Calculated properties

Q: What does r2SCAN-D4/SMD//B3LYP-D4 give for the aqueous cleavage of the Si-B bond of Si(OH)3-BH3⁻ (a cluster model of boron-doped silicon) by HF2⁻ (direct mechanism with no adduct intermediate, 3 additional explicit waters, etchant concentration 1 mol/L) (remark: this method missed its lab check; continuum solvation is poor at so high a charge)?
A: The G_rel of the reactant complex (RC) at 25 °C, with the infinitely separated reactants set to zero is 10.1 kJ/mol, the Gibbs energy at 25 °C of the hydrogen-transfer transition state TS1 with respect to the infinitely separated reactants is 79.3 kJ/mol, the G(intermediate) − G(separated reactants) with the bond still intact at 25 °C is 22.6 kJ/mol, the Gibbs energy of the second transition state relative to the separated reactants (Si-F forms and Si-B breaks, 25 °C) is 59.7 kJ/mol and the Gibbs free energy of the product complex relative to the separated reactants at 25 °C is -108.6 kJ/mol.

Task: estimate the r2SCAN with half a core hole result for an O atom (of a hydroxyl; neighbours Zn at 2.07 Å (which has 4 O), In at 2.22 Å (5 O); H at 0.998 Å; 1.0 Å from the defect) at interstitial H (charge +1; as a hydroxyl; nearest metals Zn at 2.5 Å, In at 2.6 Å, Ga at 2.7 Å, In at 2.8 Å and Zn at 2.9 Å) in amorphous In-Ga-Zn oxide (In:Ga:Zn = 1:1:4) (1 eV broadening, energy scale calibrated to ZnO's measured peak) (remark: not checked against measurements; a learned potential made the glass).
Answer: oxygen K-edge photoabsorption cross section at peak 1 of 2 0.77 Mb and O K-edge XAS peak cross-section (peak 2 of 2) 1.55 Mb

Q: What does rev-vdW-DF2 give for a HfS₂ bilayer with antiparallel layers shifting laterally from AbC AcB to AbC BaC stacking order (anion sites in capitals, lowest plane first, at a biaxial strain of -2%) (remark: not checked against measurements)?
A: The strained lattice constant a (fixed at the isolated layer's value at this strain) is 3.545 Å, the change in the electrostatic potential jump, upper minus lower vacuum is -133.1 mV, the 2D ferroelectric polarization (half the magnitude of the out-of-plane dipole change per area on switching) is 0.589 pC/m, the single-layer 2D elastic constant C11 is 94.2 N/m and the single-layer 2D elastic constant C12 is 19.5 N/m.

Task: estimate the r2SCAN on r2SCAN+rVV10 geometries result for the reaction Si-O + H2O → Si-OH + H-O of one molecule with one Si-O bond in Y₂Si₂O₇ (amorphous) (scission of one typical 1.64 Å bond, first shell of attacked Si: 4 O, of departing O: 1 Si + 2 Y, O-centered angles involving this bond 97° and 124°) (remark: barely checked against measurements; a learned potential made the glass; other bonds change too; probably about 0.2 eV too low, to judge by coupled cluster on molecules; the search is unsure in glasses with a metal; the highest of 2 saddles; a higher saddle may lie on the way).
Answer: E_TS (vs. free gas + empty glass) 1.77 eV

Task: estimate the HSE06 ΔSCF on r2SCAN+rVV10 geometries result for a surface Hf atom (bonded to 6 O, and to O of the adsorbate; 1.0 Å below the adsorbate-free surface's top heavy atom; one of 2 alike) beside intact adsorbed acetylacetone (enol) on bare monoclinic HfO2(-111) (coverage 0.76 per nm²) (remark: its lab check passed, but had no case like this; its calibration, in a metal, may not carry over; at best metastable, as a reacted form is lower; less sure for a transition metal in a compound).
Answer: Hf 4f7/2 BE (vs. E_vac of the adsorbate-free surface, one-point calibration to experiment) 21.63 eV

Task: estimate the r2SCAN ΔSCF on r2SCAN+rVV10 geometries result for an O atom (in C2H4O2; bonded to C, and to Si of the surface) of reacted acetic acid (inserted into a surface Si-Si bond) on NH₂- and H-passivated Si(100)-2×1 (one of each per dimer, NH₂ lining one side of the row and H the other) (surface coverage 0.85 nm⁻²) (remark: not checked against measurements; other products may be lower).
Answer: ΔBE(O 1s) vs. O bonded to C in AcOH(g) -2.36 eV, O 1s initial-state shift vs. C-bound O in AcOH(g) 0.30 eV and O 1s core-level shift minus its initial-state part, relative to O bonded to C in gas-phase AcOH -2.66 eV

Q: What does LAK on r2SCAN geometries give for an In atom (bonded to 6 O; 3.75 Å from the defect) at an O vacancy holding two H (charge +2; as one H on metal and a hydroxyl; the missing O was bonded to 3 In; nearest metals In at 1.9 Å, In at 2.1 Å, In at 2.3 Å, In at 3.1 Å and Ga at 3.3 Å) in a-InGaZnO (In:Ga:Zn = 2:1:1) (remark: such values missed their lab check, which had only other elements; a learned potential made the glass)?
A: The C_Q(¹¹⁵In) is 197 MHz.

Q: What does harmonic transition-state theory on RPBE//rev-vdW-DF2 give for the elementary reaction SiH₄* → SiH₃* + H* on the Si-terminated (111) surface of C54-phase TiSi₂ at a preadsorbed Ti coverage of 17.6 nm⁻² (surface cell area 1.36 nm²) (remark: the program warned about an electronic state; the saddle is mainly another motion than the bond's breaking)?
A: The log10 γ at 300 °C, γ = reaction probability per gas-surface collision is -2.6.

Q: What does r2SCAN+rVV10//rev-vdW-DF2 give for the reaction Ni(dmap)2(g) + Si2H6(g) → NiSi2(s) + CH3N(CH3)CH2C(CH3)O(g) + CH3CHCH2(g) + CH3NCH2(g) + 3 H2(g) + H2O(g) (dmap: 1-dimethylamino-2-propoxide) (remark: this method missed its lab check, putting depositions too far uphill)?
A: The ΔE_rxn (electronic) is 0.39 eV, the thermodynamic driving force as ΔG of reaction at 200 °C, each gas at 1 bar is -3.76 eV, the thermodynamic driving force as ΔG of reaction at 300 °C, each gas at 1 bar is -4.54 eV and the thermodynamic driving force as ΔG of reaction at 400 °C, each gas at 1 bar is -5.32 eV.

Task: estimate the r2SCAN+rVV10 result for one Fe adatom on free-standing monolayer 1H-MoS₂ carrying a columnar O double substitution of S (remark: this method missed its lab check).
Answer: transition-state energy relative to the isolated atom, for passage through the sheet 1.23 eV, energy of the penetration transition state referenced to bulk Fe 6.12 eV and saddle-point energy for permeation through the sheet, relative to an adatom on the pristine sheet 3.31 eV

Task: estimate the RPBE//rev-vdW-DF2 result for cyclo[CH₂CH₂CHCHCH](ads) on Al₃Sc(111), Al/Sc-terminated (remark: the same calculation in rev-vdW-DF2 missed its lab check).
Answer: energy of formation from CH₄(g) and H₂(g) 6.06 eV

Task: estimate the DD-PBE0 + transition-state theory with r2SCAN prefactors result for H_i defect in amorphous In-Ga-Zn oxide, cation ratio In:Ga:Zn = 3:2:1 (remark: a learned potential made the glass; the activation energy is too high, to judge by measurements).
Answer: sample-to-sample spread (σ) of the diffusion activation energy E_a, q = +1, over 100–400 °C 0.19 eV